Computed values

Q: What does HSE06+D3 give for a sheet of SnZnS2 (Cm) (3 layers)?
A: The average nearest-neighbor distance is 2.403 Å, the thickness between the outermost atoms is 12.47 Å and the average interlayer spacing is 4.761 Å.

Task: estimate the DFT-HSE06 result for the (11$\bar{2}$0) face of potassium zinc phosphide KZnP (P6$_3$/mmc) (film 4.0 angstroms in thickness).
Answer: ionization energy 3.21 eV